| Crystal | Space group | System | Functional | Remark | Result | experiment |
|---|---|---|---|---|---|---|
| ω-columbium | P6/mmm, #191 | uniaxial strain ∥ [1-100]: +3% | HSE06 | - | calculated band gap 0.00 eV | unstrained Nb (Im-3m): band gap 0 eV (a metal, no gap) |
| Ir2Zr2Ca | I4/mmm, #139 | under biaxial strain of +3% in the (001) plane | r2SCAN | without LO-TO splitting | top optical phonon 229 cm⁻¹ | - |